Simulation summary

HfCl4 adsorbed on amorphous SiO2 slab terminated by 4.1 F per nm² (10 Pa gas pressure, 1.45 nm² cell) was studied in transition-state theory on r²SCAN+rVV10 (remark: not checked against measurements; one patch of a glass that a learned potential made; the slab has a lower form), where its log10 of the equilibrium site occupancy (fraction of sites) by the intact molecule at 250 °C, neglecting reactions equals -7.4.